| Formula | Symmetry | Theory | V/N [Å³ per atom] |
|---|---|---|---|
| ZrNH | Pnma | r2SCAN | 9 |